DFT results

r2SCAN+rVV10 gives C8H22N8NiO10 (P-1) a distance to the next valence band of its spin of 0.11 eV and a distance to the valence top of the other spin of 0.02 eV.
DFT (r2SCAN) predicts that RbPdAlF6 (Pnma) has a distance to the next valence band of its spin of 0.00 eV.
DFT (r2SCAN) gives BaAgW2O8 (P-1) a distance to the next valence band of its spin of 0.97 eV.
r2SCAN+rVV10 predicts that C6H8Cl2CuN2 (C2/m) has a distance to the next valence band of its spin of 0.00 eV.
DFT (r2SCAN) predicts that BaPtPuS3 (Cmcm) has a distance to the next valence band of its spin of 0.00 eV.
r2SCAN+U gives F4FeRb (P4/mbm) a distance to the next valence band of its spin of 0.00 eV.
r2SCAN+rVV10 predicts that Br6K2Os (C2/m) has a distance to the next valence band of its spin of 0.44 eV.
r2SCAN+U gives GdFeO3 (Pnma) a distance to the next valence band of its spin of 0.00 eV.
DFT (r2SCAN) predicts that Br2Eu7H12 (P-6) has a distance to the next valence band of its spin of 0.00 eV.
DFT (r2SCAN) gives CaMn2P2 (I4/mmm) a distance to the next valence band of its spin of 0.30 eV.
r2SCAN+U gives AgCoF6Sr (P42nm) a distance to the next valence band of its spin of 0.00 eV.
r2SCAN+U predicts that Cs2RbCeCl6 (Fm-3m) has a distance to the next valence band of its spin of 2.46 eV and a distance to the valence top of the other spin of 2.47 eV.
r2SCAN+rVV10 gives Ba2MnTe3 (Cmcm) a distance to the next valence band of its spin of 0.00 eV.
r2SCAN+rVV10 gives Cr2Na3ScTe6 (C2/m) a distance to the next valence band of its spin of 0.00 eV.
DFT (r2SCAN) predicts that Sr2NiHfS5 (Cmc21) has a distance to the next valence band of its spin of 0.10 eV.
r2SCAN+rVV10 gives Cs2TaNiS4 (Fddd) a distance to the next valence band of its spin of 0.06 eV.